{"compound": "GaInN2", "space_group": "R-3m", "method": "WC", "me* [m_e]": 0.28}
{"compound": "MgZnGa₄O₈", "space_group": "F4̄3m", "method": "PBE+U", "me* [m_e]": 0.25}
{"compound": "CdHgCl₄", "space_group": "C2/m", "method": "PBE", "me* [m_e]": 0.42}
{"compound": "PbSrNF", "space_group": "R3m", "method": "PBE", "me* [m_e]": 0.27}